Computed values

We ran r²SCAN+rVV10 on the (110) surface of Fe8Zn (I4/mmm) (11.9 Å film) and found that its theoretical band gap is 0.0 eV. We ran HSE06 on MgS (F-43m) (remark: doubtful: the differences between the cells may be largely numerical noise or rounding) and found that its bulk modulus is 64 GPa. As measured, MgS (Fm-3m) has a bulk modulus of 78.9 GPa. When Ba2 Ga1 Mg2 (C2/c) is calculated with SevenNet-0 (machine-learned potential), the shear modulus (Hill average) is 8.82 GPa, the Young's modulus (Hill average) is 23.51 GPa, the Poisson's ratio (Hill average) is 0.332, the longitudinal speed of sound in a polycrystal is 3.083 km/s, the transverse speed of sound in a polycrystal is 1.545 km/s and the elastic Debye temperature is 157.3 K. We ran HSE06 on SrRhO4 (C2/c) and found that its theoretical band gap is 1.2 eV.